Calculated properties

formula & symmetry & method & result \\
\hline
CsPbPS4 & P212121 & PBEsol & ρ_calc 4.27 g/cm^3 \\
tetragonal Ta4NiSe & P4/nmm & r²SCAN+rVV10 & magnetic moment per atom 0.00 μ_B/atom \\